DFT results

| Formula | Space group | Case | Method | Remark | Result |
|---|---|---|---|---|---|
| atomic oxygen adsorbed on the clean (10-10) facet of Ru | - | adsorbate surface density 1.09 × 10¹⁸ m⁻² | r2SCAN+rVV10 | - | shortest bond from adsorbate O to surface Ru 2.00 Å |
| InGaZnO4 (amorphous, low density, 4.75 g/cm³) | - | O atom (bonded to 2 In and 2 Zn; 2.76 Å from the defect) at an O vacancy holding two H (charge 0; as two H on metals; the missing O was bonded to 1 In and 3 Zn; nearest metals Zn at 1.9 Å, In at 2.0 Å, Zn at 2.1 Å, Zn at 2.9 Å and Zn at 3.1 Å) | r2SCAN | such values missed their lab check; a learned potential made the glass | C_Q (e²qQ/h) of ¹⁷O 2.30 MHz; EFG asymmetry parameter η 0.51 |
| cubic germanium | Fd-3m, no. 227 | struck Ge lattice atom, 4 Ge nearest neighbours, 144-atom supercell at 0 K, initial velocity ~3° from [100] and 52° from the vector to one of those neighbours, aimed to miss the Ge atom 1.5 Å ahead by 1.9 Å | r2SCAN molecular dynamics | not checked against measurements; from the kinematics of one head-on collision with a free atom | minimum xenon ion kinetic energy to reach the recoil threshold for any stable defect 17.9 eV; threshold electron energy for any lasting knock-on damage 392 keV |
| (-111) surface of monoclinic HfO2, bare at first, after ligand exchange of 5.3 O per nm² at a ratio of 2 Cl per O | - | surface area of 1.31 nm² per cell | r2SCAN+rVV10 | a rebuilt layer, which a real surface needn't reach | mean net atomic charge (Bader) before modification, surface Hf that gains 1 added Cl neighbors 2.70 e; mean net atomic charge (Bader) after modification, surface Hf with 1 added Cl neighbors 2.68 e; initial mean bond distance to back-bonded O neighbours, intact bonds, for surface Hf that takes up 1 added Cl 2.134 Å; mean Hf–O back-bond length after modification, intact back bonds of surface Hf bonded to 1 added Cl 2.123 Å |
| otherwise H-covered Si0.5Ge0.5(001)-2×1, strained to the lattice of Si (−2.0%) | - | reaction Si2H6(g) → SiH3* + SiH3* (dissociative adsorption) at the two atoms of one dimer (bare Si and bare Si), 2.36 nm² cell | r2SCAN+rVV10 | one random arrangement of the alloy | Si-Si distance at the transition state (a bond that the reaction forms, shorter of two) 2.63 Å; Si-Si distance at the transition state (a bond that the reaction forms, longer of two) 2.84 Å; d(Si–Si) at the TS (bond cleaved) 2.48 Å; νi(TS), lower bound 244 cm-1 |
| adsorbed H2Se on alpha-cristobalite SiO2(101), 4.9 single SiOH/nm² | - | adsorbed as the whole molecule, 0.61 per square nanometre | r2SCAN+rVV10 | - | shortest H···Se hydrogen-bond distance (surface O-H donor) 2.49 Å; largest Δr(Se–H) upon adsorption 0.004 Å |
| aqueous reaction of water with the SiO2 model cluster Si(OH)3-OSi(OH)3 that breaks the Si–O bond | - | no further explicit waters, etchant at 1 mol/L, associative path | r2SCAN-D4/SMD//B3LYP-D4 | this method missed its lab check | Gibbs free energy barrier at 25 °C (largest rise from the reactants or any preceding minimum) 129.6 kJ/mol; lg(k/s⁻¹) per bond from Eyring theory in pure H2O at 25 °C -9.9 |
| β-Si3N4(0001) with 6.0 NH2 and 6.0 NH per nm² | - | reaction N-H* + Si(nPr)Cl3 → N-Si(nPr)Cl2* + HCl (first ligand exchange), 1.50 nm² cell | transition-state theory on ωB97M-V//r2SCAN+rVV10 with a CCSD(T) cluster correction | r2SCAN+rVV10 missed its lab check on barriers | log10 of the rate coefficient in s⁻¹ for crossing the barrier out of the adsorbed state at 300 °C 6.8; log10 of the rate coefficient in s⁻¹ for crossing the barrier out of the adsorbed state at 400 °C 7.6 |